Computed values

formula; symmetry; functional; maximum local spin magnetic moment μ_spin within a sphere [μ_B]
BiCuO(AsO4); P-1, #2; r2SCAN+U; 0.73